First-principles data

| Formula | Symmetry | System | Theory | Remark | Solution energy of Ge relative to bulk Ge and bulk Mo [eV] |
|---|---|---|---|---|---|
| molybdenum monophosphide (MoP) | P$\bar{6}$m2 | Ge on the Mo site ($\mathrm{Ge_{Mo}}$) | DFT (r2SCAN) | not checked against measurements | 4.37 |